HSE run on a Si vacancy with added H near the interface of amorphous SiO2 on amorphous InGaZnO4, 1.8 Å into the amorphous SiO2 from interface 1 (remark: one site in one model; includes a wider rearrangement of the stack; an unsure charge correction; the passivant doesn't stay bonded at the defect; the defect moves or rebonds away from this site; not checked against measurements) finished: E_bind of H (isolated-atom reference, positive = stable against loss of the atom), same charge -2 with and without the atom = 3.39 eV, E_b(H) at E_F = E_C of a-InGaZnO₄ (vs. free H atom, E_b > 0 means bound) = 4.45 eV
HSE run on phosphorus substituting for silicon with added hydrogen close to the interface of SiO₂ with the (0001) and (000-1) faces of 4H-SiC, at a depth of 3.2 Å in 4H-SiC, measured from interface 1 between its Si face (0001) and SiO₂ (remark: one site in one model; the passivant doesn't stay bonded at the defect; not checked against measurements) finished: energy gained on binding a free H atom with the Fermi level at the top of the 4H-SiC valence band = 1.36 eV
r²SCAN run on near-interface V_N–H defect in the Al₂O₃/GaN(0001) stack, 0.9 Å deep in GaN, interface 2, N-face (0001̄) GaN/Al₂O₃ (remark: one site in one model; a lower state of another sort isn't counted; the passivant doesn't stay bonded at the defect; an unsure charge correction; not checked against measurements) finished: E_bind of H (isolated-atom reference, positive = stable against loss of the atom), same charge +3 with and without the atom = 3.52 eV, E_bind(H) (relative to the isolated atom, ε_F at the VBM of GaN, positive if exothermic) = 3.75 eV
HISS run on an O vacancy with added H near the interface of amorphous HfO2 on amorphous SiO2, 2.0 Å into the amorphous HfO2 from interface 1 (remark: one site in one model; includes a wider rearrangement of the stack; not checked against measurements) finished: E_bind of H (isolated-atom reference, positive = stable against loss of the atom), same charge -1 with and without the atom = 2.78 eV, E_bind of H (isolated-atom reference, positive = stable against loss of the atom), same charge -2 with and without the atom = 2.58 eV, E_b(H) at E_F = E_C of a-HfO₂ (vs. free H atom, E_b > 0 means bound) = 3.31 eV
HSE run on W_Ga-H complex near the a-HfO₂/a-InGaZnO₄ interface, a-InGaZnO₄ side of interface 1, d = 6.1 Å (remark: one site in one model; includes a wider rearrangement of the stack; an unsure charge correction; not checked against measurements) finished: E_bind of H (isolated-atom reference, positive = stable against loss of the atom), same charge +3 with and without the atom = 2.15 eV, energy required to remove the H atom to a free atom, with the Fermi level at the VBM of amorphous InGaZnO₄ = 5.56 eV, H binding energy with E_F at midgap of a-InGaZnO₄ (free-atom reference, positive = bound) = 4.24 eV, E_b(H) at E_F = E_C of a-InGaZnO₄ (vs. free H atom, E_b > 0 means bound) = 2.93 eV
HISS run on C on O's site with added H near the interface of amorphous SiO2 on β-Ga2O3(-201), at a depth of 3.2 Å inside the β-Ga₂O₃, measured from interface 1 (remark: one site in one model; not checked against measurements) finished: E_bind of H (isolated-atom reference, positive = stable against loss of the atom), same charge +1 with and without the atom = 3.70 eV, E_bind of H (isolated-atom reference, positive = stable against loss of the atom), same charge 0 with and without the atom = 3.32 eV
HISS run on Cu_In-H complex near the a-HfO₂/a-In₂O₃ interface, a-In₂O₃ side of interface 1, d = 3.2 Å (remark: one site in one model; includes a wider rearrangement of the stack; its depth differs with its charge; not checked against measurements) finished: E_bind of H (isolated-atom reference, positive = stable against loss of the atom), same charge +3 with and without the atom = 5.08 eV, E_bind of H (isolated-atom reference, positive = stable against loss of the atom), same charge +2 with and without the atom = 4.72 eV, E_bind of H (isolated-atom reference, positive = stable against loss of the atom), same charge +1 with and without the atom = 4.44 eV, E_bind of H (isolated-atom reference, positive = stable against loss of the atom), same charge 0 with and without the atom = 5.44 eV, H binding energy with E_F at midgap of a-In₂O₃ (free-atom reference, positive = bound) = 4.99 eV, E_b(H) at E_F = E_C of a-In₂O₃ (vs. free H atom, E_b > 0 means bound) = 4.02 eV
HISS run on C_O-H complex near the a-Al₂O₃/a-InGaZnO₄ interface, a-InGaZnO₄ side of interface 2, d = 0.1 Å (remark: one site in one model; includes a wider rearrangement of the stack; an unsure charge correction; its depth differs with its charge; not checked against measurements) finished: E_bind of H (isolated-atom reference, positive = stable against loss of the atom), same charge +4 with and without the atom = 1.76 eV, E_bind of H (isolated-atom reference, positive = stable against loss of the atom), same charge +2 with and without the atom = 2.25 eV
HSE run on N on Si's site with added H near the SiO₂/Si(001) interface, model 3, a-SiO₂ side of interface 1, d = 0.8 Å (remark: one site in one model; includes a wider rearrangement of the stack; its rebonding leaves an atom further out short of a bond; not checked against measurements) finished: E_bind of H (isolated-atom reference, positive = stable against loss of the atom), same charge 0 with and without the atom = 3.18 eV, E_bind of H (isolated-atom reference, positive = stable against loss of the atom), same charge -1 with and without the atom = 2.73 eV, hydrogen binding energy referenced to the free atom for a Fermi level at the silicon valence band edge (positive when bound) = 2.78 eV, binding energy relative to an isolated H atom with the Fermi level at Si midgap (positive = bound) = 3.18 eV, binding energy relative to an isolated H atom with the Fermi level at the Si conduction band minimum (positive = bound) = 2.95 eV